## HfTi2Nb (P4/mmm)
r²SCAN results
wavelength (dip in reflectance): 520 nm
reflectance (dip in reflectance): 47 %

## AgAu2Bi2 (P4/mbm)
r²SCAN results
wavelength (dip in reflectance): 440 nm
reflectance (dip in reflectance): 62 %